Calculated properties

[DFT-LDA] TaAsO [P2₁/c, monoclinic] (remark: doubtful: it includes the strain energy of another functional's geometry): E_form = -1.45 eV/atom
[r2SCAN-L] zinc(II) oxide, sheared by +3% between the [0001] and [112̄0] axes: calculated Eg (direct) = 0.891 eV; vs experimental value: unstrained ZnO (wurtzite, P63mc): band gap = 3.35 eV (300 K, direct)
[BEEF-vdW] VNb [Fd3̄m, cubic], constrained to the TaNb lattice (remark: doubtful): magnetization M = 0.35 Bohr magnetons per atom
[r²SCAN] CdHgTl₂Cl₂ [P4̄m2, tetragonal]: V/N = 29.7 Å^3/atom
[GGA-PBEsol] Zr₂Nb₂Pd [I4/mmm, tetragonal]: bulk elastic modulus = 150 GPa
[DFT-LDA] Li₂Ni₄As₃P [Amm2, orthorhombic] (remark: doubtful: it includes the strain energy of another functional's geometry): formation energy referenced to the I4/mmm phases of LiNi₂P₂ and LiNi₂As₂ = 6.223 meV/atom
[DFT-LDA] PbCd₄Te₄Se [Imm2, orthorhombic] (remark: doubtful: the cell and its end members may not have kept one structure): formation energy referenced to the Imm2 phases of PbCd₄Te₅ and PbCd₄Se₅ = -0.648 meV/atom
[r²SCAN] IrAsTe [Pmn2₁, orthorhombic], -1% isotropic strain within the (100) plane: V/N = 20.4 Å^3/atom